Simulation summary

crystal & symmetry & case & method & remark & result & experimental value \\
\hline
Sr7Mg16NiP16 & Cm, no. 8 & - & GGA-PBEsol & - & formation energy per atom -0.86 eV atom⁻¹ & - \\
beta-WB(111) slab & Cmcm, no. 63 & - & PET-MAD & - & non-dissociative H2O adsorption energy for structures optimised and evaluated with a machine-learning interatomic potential -0.76 eV & - \\
InGa7As8(110) slab & F-43m, no. 216 & - & the study of adsorption in HSE06 (starting from r²SCAN's structures) & on one of two sides that nearly tie & energy of adsorption of CO from the Heyd–Scuseria–Ernzerhof (HSE06) functional -0.23 eV & - \\
Ta54F & P4/mmm & no spin & r²SCAN & - & calculated VBM–CBM gap 0.00 eV & - \\
CoAl5 & I4/mcm, no. 140 & - & r²SCAN & - & transport spin polarisation Pt (negative for minority spin) 0.00 %; lowest Drude plasma frequency in any crystal direction 2.14 eV; intraband plasma frequency maximised over crystal directions 2.86 eV; ρ0λ 30.1 10⁻¹⁶ Ω m²; minimum ρλ over the transport axes 25.8 10⁻¹⁶ Ω m²; resistivity–mean free path product along the least favorable axis 45.2 10⁻¹⁶ Ω m² & - \\
Zr3CBi & Cmcm & (130) surface & r²SCAN+rVV10 & - & WF 3.85 eV & - \\
antifluorite Na2O & - & - & HSE & - & calculated VBM–CBM gap 3.50 eV & - \\
alpha-PdBi2 & C2/m & - & r²SCAN+rVV10 & - & net magnetization 0.00 Bohr magnetons per atom & - \\
SrAlSiN3 & Pmc2_1, no. 26 & - & r²SCAN & - & calculated density 4.18 g/cm³; energy relative to competing phases 18 meV/atom; cohesive energy 5.52 eV atom⁻¹ & SrAlSiN3 (orthorhombic, Cmc21): density = 4.145 g/cm³ (calculated from X-ray cell) \\
Cr4ZnGaC2 & P-6m2, no. 187 & neutral Ga vacancy, gallium-rich environment & r²SCAN & - & formation energy 2.08 eV & - \\
Ge3Te4 & R-3m, no. 166 & - & r²SCAN+rVV10 & - & formation energy per atom -0.03 eV atom⁻¹ & - \\
Fe2Co3Si & Cmmm, no. 65 & - & r²SCAN & - & maximum atomic magnetic moment μ_max 3.11 Bohr magnetons; net magnetization 1.86 T; magnitude of the spin polarisation of the Fermi-level density of states 2 %; magnetic energy difference ΔE = E_other − EFM (lowest-energy other order) 165 meV per magnetic atom & - \\
Sc2Ni3Ru(10-10) slab & P6_3/mmc, no. 194 & - & r²SCAN & - & molecular H2S adsorption energy (DFT, r2SCAN) -0.97 eV & - \\
Hf2GeN(10-12) slab & P6_3/mmc, no. 194 & - & GGA-PBEsol & - & WF 3.91 eV & - \\
La8P4S3 & C2/m, no. 12 & - & r²SCAN+rVV10 & - & calculated density 5.25 g/cm³; energy relative to competing phases 34 meV/atom; cohesive energy 5.79 eV atom⁻¹; Fermi-level density of states 0.51 per eV per atom & - \\
Ba2In2O5 & Ima2, no. 46 & - & r²SCAN (on a learned potential's structures, which DFT didn't relax again where its forces were small, with any size correction from that potential's own relaxations) & - & interstitial H migration barrier along the lowest-energy path 0.492 eV & - \\
Sr3IrO6 & P2_1/c, no. 14 & - & r²SCAN+rVV10 & - & calculated VBM–CBM gap 0.77 eV & - \\
NiAuIn2(10-10) slab & P-3m1, no. 164 & non-spin-polarized & r²SCAN & - & WF 4.01 eV & - \\
Ti3V3Ge5 & C2/m & (100) surface & PET-MAD, on structures that it relaxed and DFT didn't & on (100), O next to Ti, H to Ti and V & H2O dissociation final-state energy EFS (adjacent fragments, ML potential energies and geometries) -1.65 eV & - \\
V2GaC & P63/mmc & (0001) surface & RPBE & - & ΔE_ads of undissociated N2 at the RPBE level -1.41 eV & - \\
Ba2Ge3 & Cmcm, no. 63 & - & r²SCAN & - & formation energy per atom -0.61 eV atom⁻¹ & - \\
K4Be3O5(100) slab & C2/c, no. 15 & - & r²SCAN & - & specific surface energy 0.44 J m⁻² & - \\
CaPtCu(013) slab & Imma, no. 74 & - & r²SCAN+rVV10 & - & specific surface energy 1.41 J m⁻² & - \\
CaTi(BO3)2 & R-3, no. 148 & - & r²SCAN+U, scaled to measurement & - & r²SCAN+U emission energy Eem of Mn²⁺ 2.22 eV & - \\
Cu2HfTe3 & C2/m & - & r²SCAN+rVV10 & - & bulk elastic modulus 51 GPa & - \\
orthorhombic RuTe2 & - & - & HSE & - & calculated min. direct gap 1.71 eV; calculated band-gap energy (incl. SOC) 0.97 eV & RuTe2 (phase not stated): band gap = 0.25 eV (thermal gap) \\
ScRh3Ge2 & P6_3/mmc, no. 194 & - & r²SCAN & - & volume 15.1 Å³ per atom & - \\
AgMo6S8(10-11) slab & R-3, no. 148 & - & r²SCAN & - & specific surface energy 0.49 J m⁻² & - \\
BiGa2S4 & P4/nnc, no. 126 & - & HSE & - & calculated min. direct gap 3.43 eV & - \\
ZnGa2SiAs4 & I-42m & - & r²SCAN+rVV10 & - & G 48 GPa; Young's modulus (Y) 120 GPa & - \\
Hf2N & P4_2/mnm, no. 136 & single manganese impurity atom & r²SCAN & - & solution enthalpy ΔH_sol of manganese 1.85 eV; Mn dissolution enthalpy under solute-saturated conditions 2.08 eV; volume change per Mn solute atom -4.4 Å3 & - \\
Tb2PtZn(20-1) slab & P2_1/m, no. 11 & - & r²SCAN & - & specific surface energy 1.14 J m⁻² & - \\